Formula & Space group & Theory & Remark & Result \\
\hline
monoclinic AuSb2S2 & P21/m & HSE06+SOC & - & undoped Seebeck coefficient with scattering by density of states (300 K) 10 μV/K; undoped Seebeck coefficient with scattering by density of states (600 K) 10 μV/K; undoped Seebeck coefficient with scattering by density of states (900 K) 7 μV/K \\
triclinic Sb2S3 & P-1 & r2SCAN+SOC & - & undoped Seebeck coefficient with scattering by density of states (900 K) -816 μV/K \\
rhombohedral ZnGeAsP & R3m & HSE06+SOC & - & undoped Seebeck coefficient with scattering by density of states (300 K) -119 μV/K; undoped Seebeck coefficient with scattering by density of states (600 K) -93 μV/K; undoped Seebeck coefficient with scattering by density of states (900 K) -74 μV/K \\
SrSnP & P4/nmm & r2SCAN+SOC & The undoped crystal's own electrons and holes change the coefficient by 10 μV/K or more up to 10²¹ per cm³ at 300 K, up to 10²¹ at 600 K and up to 10²¹ at 900 K, and the second set's often at heavier doping and lower temperature too. Those values, of which some even have their sign reversed, hang on the overlap, and on giving electrons and holes the same relaxation time. r2SCAN can close a real gap. HSE06 gives these bands no gap & undoped Seebeck coefficient with scattering by density of states (300 K) -6 μV/K; undoped Seebeck coefficient with scattering by density of states (600 K) -8 μV/K \\
orthorhombic CaIrIn4 & Pmma & HSE06+SOC & - & undoped Seebeck coefficient with scattering by density of states (300 K) -8 μV/K \\
tetragonal LaAgTiO4 & P4/nmm & r2SCAN+SOC & - & undoped Seebeck coefficient with scattering by density of states (900 K) -1039 μV/K \\
lautite (CuAsS) & - & r2SCAN+SOC & The undoped crystal's own electrons and holes change the coefficient by 10 μV/K or more up to 10¹⁹ per cm³ at 300 K, up to 10²⁰ at 600 K and up to 10²⁰ at 900 K, and the second set's often at heavier doping and lower temperature too. Those values, of which some even have their sign reversed, hang on the overlap, and on giving electrons and holes the same relaxation time. r2SCAN can close a real gap. HSE06 gives these bands a gap of 0.57 eV & undoped Seebeck coefficient with scattering by density of states (900 K) -12 μV/K \\